DFT results

| crystal | case | functional | remark | result |
|---|---|---|---|---|
| amorphous gallium zinc oxide with an atomic Ga:Zn ratio of 5:1 | O atom (bonded to 2 Ga and 1 Zn; 2.94 Å from the defect) at interstitial H (charge -1; as H on metal; nearest metals Ga at 1.5 Å, Zn at 2.0 Å, Ga at 3.0 Å, Ga at 3.3 Å and Ga at 3.3 Å) | HSE06 on r²SCAN geometries | such values missed their lab check; a learned potential made the glass; usually not the lowest form at this charge; includes a lasting rearrangement of the glass | NQCC C_Q for ¹⁷O 5.59 MHz |
| amorphous Ga-Zn oxide (Ga:Zn = 1:1) | O atom (bonded to 2 Ga and 1 Zn; 3.83 Å from the defect) at interstitial H (charge -1; as a hydroxyl; nearest metals Zn at 2.4 Å, Ga at 2.5 Å, Ga at 2.6 Å, Zn at 2.6 Å and Ga at 2.9 Å) | r2SCAN | such values missed their lab check; a learned potential made the glass; metals trap two of the electrons | NQCC C_Q for ¹⁷O 5.72 MHz; asymmetry parameter η of the electric field gradient tensor 0.44 |